First-principles data

Au2Ag, (0001)-cut slab, ~14 Å slab cut parallel to {111} of the cubic parent structure, with Pd occupying the outermost Au sites by GGA-PBEsol => average nearest-neighbor distance ⟨dNN⟩ 2.797 Å, thickness d from the bottommost to the topmost atom 11.51 Å, substituent–host nearest-neighbor distance in the film 2.764 Å
ordered Zr0.5Ti0.5Si (P2_1/m), (010) surface, 7.3 Å thin film by DFT-LDA => work function 3.96 eV
ordered CGe0.5Si2.5 (Cm) by PET-OMat-S (machine-learned potential) => cell volume per atom 15.5 Å^3/atom
titanium dioxide(B), (100) surface, 11.7 Å thin film by GGA-PBEsol => EA 4.70 eV; vs experiment: TiO2 (rutile, P42/mnm): electron affinity = 3.9 eV (approximate)